DFT results

According to HSE06 on r²SCAN geometries, an O atom (bonded to 1 In, 1 Ga and 1 Zn; 3.40 Å from the defect) at interstitial H (charge -1; as a hydroxyl; nearest metals In at 2.6 Å, In at 2.7 Å, In at 2.9 Å, Ga at 3.1 Å and In at 3.3 Å) in amorphous InGaZnO4 of low density (5.53 g/cm³) (remark: such values missed their lab check; a learned potential made the glass; metals trap two of the electrons, and in HSE06 such forms are almost never as stable as charge +1) has a ¹⁷O quadrupolar coupling constant C_Q of -5.33 MHz.